Simulation summary

- shorted metal-ferroelectric-metal structure of Pca2_1 HfO2(001) with W(110) as top and bottom electrodes, 8 cation planes thick, bcc W strained to fit the film, abrupt single-domain model, polarization counted from cubic fluorite, with 1/2 O removed and 1/2 N added for each outermost cation at its top interface, at the bottom electrode: RPBE on r2SCAN+rVV10 geometries (remark: the same calculation in r2SCAN+rVV10 missed its lab check; includes any change in the interface's bonding) n-type Schottky barrier for P away from the electrode relative to P toward it -0.60 eV